DFT results

Cd(HSO4)2 (P21/c) | r2SCAN + SOC | valence spin splitting 0.00 meV | valence spin splitting coefficient α 0.00 eV Å | conduction spin splitting 0.00 meV | conduction spin splitting coefficient α 0.00 eV Å
Lu₂CBr₂ (#166) | r2SCAN + SOC | valence spin splitting 0.00 meV | valence spin splitting coefficient α 0.00 eV Å | conduction spin splitting 0.00 meV | conduction spin splitting coefficient α 0.00 eV Å
Na2Hg2OsO6 (C2/m) | r2SCAN + SOC | valence spin splitting 0.00 meV | valence spin splitting coefficient α 0.00 eV Å | conduction spin splitting 0.00 meV | conduction spin splitting coefficient α 0.00 eV Å
RaCdOSe (#186) | r2SCAN + SOC | valence spin splitting 0.00 meV | conduction spin splitting 5 meV | conduction spin splitting coefficient α 0.33 eV Å
K₃Nb₂AsSe₁₁ (#9) | r2SCAN + SOC | valence spin splitting 30 meV | conduction spin splitting 1 meV
NaPO₃NH₃ (#173) | r2SCAN + SOC | valence spin splitting 0.00 meV | conduction spin splitting 0.00 meV
C23H16O (P-1) | r2SCAN + SOC | valence spin splitting 0.00 meV | valence spin splitting coefficient α 0.00 eV Å | conduction spin splitting 0.00 meV | conduction spin splitting coefficient α 0.00 eV Å
Cs₂SeCl₆ (#225) | r2SCAN + SOC | valence spin splitting 0.00 meV | valence spin splitting coefficient α 0.00 eV Å | conduction spin splitting 0.00 meV | conduction spin splitting coefficient α 0.00 eV Å